First-principles data

MnFePtNi [Pmmm] by DFT (PBE) => average DOS within approximately ±0.2 eV of the Fermi level 1.072 states/eV per atom, average band velocity magnitude at EF 2.931 10⁵ m/s, spin polarisation of the electronic states near the Fermi level -45.30 %, maximum local spin moment 3.338 μB
SrCaRu₂O₆ [I4̄2m], (001)-plane biaxial strain: +2.4% by DFT (PBE) => average DOS within approximately ±0.2 eV of the Fermi level 0.803 states/eV per atom, strain energy Es 8.806 meV/atom, average in-plane stress (σxx + σyy)/2 (tensile > 0) 0.681 GPa
WMo [R-3m] by DFT-LDA => average DOS within approximately ±0.2 eV of the Fermi level 0.784 states/eV per atom, average band velocity magnitude at EF 6.907 10⁵ m/s, energy difference ΔE with respect to the Cmmm phase 405.5 meV/atom
AuAg2Sn [Amm2] by PW91 => average DOS within approximately ±0.2 eV of the Fermi level 0.285 states/eV per atom
Heusler Rh2MnSn [Fm-3m] by TPSS => average DOS within approximately ±0.2 eV of the Fermi level 0.434 states/eV per atom, average band velocity magnitude at EF 4.530 10⁵ m/s, spin polarisation of the electronic states near the Fermi level 23.05 %, maximum local spin moment 3.824 μB
SrCaTa2O6 [I-42m] by DFT (PBE) => average DOS within approximately ±0.2 eV of the Fermi level 0.269 states/eV per atom
cadmium germanium phosphide [R3m] by optB86b-vdW => average DOS within approximately ±0.2 eV of the Fermi level 0.258 states/eV per atom, average band velocity magnitude at EF 3.503 10⁵ m/s
Co₂HfSi₂ [I4/mmm], (001)-plane biaxial strain: -0.8% by DFT (PBEsol) => average DOS within approximately ±0.2 eV of the Fermi level 0.466 states/eV per atom, strain energy Es 1.955 meV/atom, average in-plane stress (σxx + σyy)/2 (tensile > 0) -3.067 GPa
FeCo₂Mn [C2/m], with the lattice vectors of FeCo₂Pd by DFT (PBEsol) => average DOS within approximately ±0.2 eV of the Fermi level 1.047 states/eV per atom, average band velocity magnitude at EF 2.680 10⁵ m/s, spin polarisation of the electronic states near the Fermi level -16.66 %, maximum local spin moment 2.666 μB
WPI, 2D slab, under an in-plane biaxial strain of -3% by r2SCAN meta-GGA => average DOS within approximately ±0.2 eV of the Fermi level 0.641 states/eV per atom, strain energy Es 23.34 meV/atom, mean in-plane stress (σxx + σyy)/2 (negative in compression) -3.723 N/m
Ru₂Co₃Au₃ [P4mm], uniaxial strain ∥ [100]: -1% by DFT (PBEsol) => average DOS within approximately ±0.2 eV of the Fermi level 1.191 states/eV per atom, spin polarisation of the electronic states near the Fermi level -29.53 %, maximum local spin moment 1.738 μB, strain energy Es 0.518 meV/atom, uniaxial stress (tension positive) -1.046 GPa
RuCoNiSi6 [P3m1], -1.5% biaxial strain in the (0001) plane by optB88-vdW => average DOS within approximately ±0.2 eV of the Fermi level 0.376 states/eV per atom
V₆SiAs [Pm3̄], uniaxial strain ∥ [001]: -1.5% by r2SCAN meta-GGA => average DOS within approximately ±0.2 eV of the Fermi level 0.946 states/eV per atom, strain energy Es 2.493 meV/atom, uniaxial stress (tension positive) -4.364 GPa
Ta₅SbAs₃ [Cm], (001)-plane biaxial strain: -1% by DFT (PBE) => average DOS within approximately ±0.2 eV of the Fermi level 0.316 states/eV per atom
Ru3Ir [P-3m1], +2% biaxial strain in the (11-20) plane by vdW-DF-cx => average DOS within approximately ±0.2 eV of the Fermi level 0.895 states/eV per atom
Fe₂PtPd [Pmmm] by DFT (PBEsol) => average DOS within approximately ±0.2 eV of the Fermi level 0.647 states/eV per atom, average band velocity magnitude at EF 4.432 10⁵ m/s, spin polarisation of the electronic states near the Fermi level -45.39 %, maximum local spin moment 2.871 μB
Pt₃Zn₃Sn₂ [Pmm2], uniaxial strain ∥ [100]: -0.8% by DFT (PBEsol) => average DOS within approximately ±0.2 eV of the Fermi level 0.346 states/eV per atom, strain energy Es 0.150 meV/atom, uniaxial stress (tension positive) -0.458 GPa
LiMg2Zn [Fm-3m] by DFT (PBE) => average DOS within approximately ±0.2 eV of the Fermi level 0.258 states/eV per atom, average band velocity magnitude at EF 10.90 10⁵ m/s
TaNbSiGe [Pmm2], at 3 GPa by DFT (PBE) => average DOS within approximately ±0.2 eV of the Fermi level 0.365 states/eV per atom
La2RuAlO6 [P4/mmm], at 3 GPa by DFT (PBE) => average DOS within approximately ±0.2 eV of the Fermi level 0.326 states/eV per atom, spin polarisation of the electronic states near the Fermi level -12.47 %
Sc₂Ru₃Cu₃C₂ [P4̄m2] by revPBE => average DOS within approximately ±0.2 eV of the Fermi level 0.337 states/eV per atom
TaTi₃Si₄ [Pmmm] by DFT (PBE) => average DOS within approximately ±0.2 eV of the Fermi level 0.609 states/eV per atom
orthorhombic nickel germanide [Pnma], (001)-plane biaxial strain: +1% by DFT (PBE) => average DOS within approximately ±0.2 eV of the Fermi level 0.288 states/eV per atom
Hf₃Nb₃C₄ [P3m1], pressure: 2.5 GPa by DFT (PBE) => average DOS within approximately ±0.2 eV of the Fermi level 0.487 states/eV per atom
BaSb₂ [C2/m] by DFT (PBEsol) => average DOS within approximately ±0.2 eV of the Fermi level 0.430 states/eV per atom, average band velocity magnitude at EF 4.860 10⁵ m/s, energy difference ΔE with respect to the P21/m phase 83.28 meV/atom
Co₂CuAl₃ [C2/m], -3.6% biaxial strain in (001), no Poisson relaxation by DFT (PBE) => average DOS within approximately ±0.2 eV of the Fermi level 0.593 states/eV per atom, spin polarisation of the electronic states near the Fermi level -22.12 %, maximum local spin moment 0.477 μB, strain energy Es 37.29 meV/atom, average in-plane stress (σxx + σyy)/2 (tensile > 0) -14.15 GPa
Na₄CdTl₃ [P4̄m2] by DFT (PBEsol) (remark: doubtful) => average DOS within approximately ±0.2 eV of the Fermi level 0.248 states/eV per atom
Si4CSn3 [Pm], +2.4% uniaxial strain along [100] by DFT (PBEsol) => average DOS within approximately ±0.2 eV of the Fermi level 0.221 states/eV per atom, strain energy Es 2.439 meV/atom, uniaxial stress (tension positive) 1.570 GPa
Si₃C [R3m], pressure: 15 GPa by r2SCAN meta-GGA => average DOS within approximately ±0.2 eV of the Fermi level 0.210 states/eV per atom, average band velocity magnitude at EF 9.225 10⁵ m/s
Hf₃ZrN₂ [Amm2] by DFT (PBEsol) => average DOS within approximately ±0.2 eV of the Fermi level 0.431 states/eV per atom
TaNb4N5 [C2/m] by DFT (PBE) => average DOS within approximately ±0.2 eV of the Fermi level 0.389 states/eV per atom
Hf3Zr2C5 [R-3m], +5.4% shear strain between [0001] and [1-100] by DFT (PBE) => average DOS within approximately ±0.2 eV of the Fermi level 0.138 states/eV per atom